{"compound": "F-terminated amorphous HfO2 (6.7 F nm⁻²)", "system": "Hf atom (bonded to 4 N, and to F of the surface) of intact adsorbed Hf(NMe2)4, adsorbed at a surface density of 0.84 × 10¹⁴ per cm²", "method": "HSE06 ΔSCF on r2SCAN+rVV10 geometries", "remark": "not checked against measurements; one small patch, and a learned potential made the glass; the surface is metastable, as it has a lower form; less sure for a transition metal in a compound", "Hf 4f7/2 BE shift vs. Hf coordinated by 4 N in a free TDMAH molecule [eV]": 1.51}